First-principles data

Formula; Space group; Case; Method; DOS within ~0.2 eV of EF [states/eV per atom]
Sc₃NiC₄; Immm, orthorhombic; -; DFT-PBEsol; 0.281
Y₂CuTe (001) surface; Cmcm, orthorhombic; thickness t = 8.7 Å; DFT-PBEsol; 0.838
YHf₂N₃; -; thin (11-20)-oriented layer, thickness ≈ 10 Å, indices referred to the ordered cell, La substituted for the outermost Y; SG4; 0.436
CoNi₄Al₅ (100) surface; C2/m, monoclinic; thickness t = 11.7 Å; r²SCAN+rVV10; 0.503